First-principles data

zirconium titanium nitride (ZrTi2N3) (space group R32)
functional: r2SCAN
room-temperature resistivity: 25.3 μΩ·cm